Computed values

| Compound | Space group | Case | Functional | Surface energy [J/m2] |
|---|---|---|---|---|
| Ba2Si5N8 (100) | Pmn21 | - | r2SCAN | 1.76 |
| SnGe9 (301) | I-4 | - | r2SCAN+rVV10 | 1.22 |
| Ca24Mg7PtO32 (111) | Fmmm | - | r2SCAN | 0.95 |
| MnP-type PdSi (013) | Pnma | - | r2SCAN | 1.28 |
| CuGaTeS (22-3) | Cc | - | r2SCAN+rVV10 | 0.59 |
| PbSn2GeTe4 | R3m | (01-15) surface | r2SCAN+rVV10 | 0.39 |
| Co2NiGe3 (001) | Cmmm | - | r2SCAN | 1.34 |
| Ba8Sn3Sb4O24 | Cmmm | (010) surface | r2SCAN | 1.04 |
| BaAg2GeS4 (211) | Ama2 | - | r2SCAN+rVV10 | 0.59 |
| Ca4SnSe2S3 (010) | Cmcm | - | r2SCAN | 0.10 |
| PtCuBe2 (100) | P4/mmm | - | r2SCAN | 1.67 |
| Sc3C2 (20-3) | C2/m | - | r2SCAN | 1.33 |
| WNiPd (021) | Pmmn | NM calculation | r2SCAN | 2.51 |
| RbFeSe2 (010) | C2/c | - | r2SCAN+rVV10 | 0.20 |
| Pd4VMo7N6 (0001) | P-6m2 | - | r2SCAN | 1.48 |
| SrY2Al2Ge2Te3 (110) | Cm | - | r2SCAN+rVV10 | 0.71 |